[r2SCAN+D3(BJ)] Bi2Cl8Hg3S2 (C2/m, No. 12), (001) biaxial strain, ε∥ = -3%, ε⊥ = 0: strain energy per atom = 13.63 meV/atom, half-trace of the in-plane stress tensor (compression negative) = -2.734 GPa
[PET-OMAD-S (machine-learned potential)] ordered Sn0.4Ge0.2Si0.4 (Imm2, No. 44), under uniaxial strain of +2.4% in the [100] direction: strain energy per atom = 2.938 meV/atom, uniaxial stress (+ tensile, − compressive) = 1.501 GPa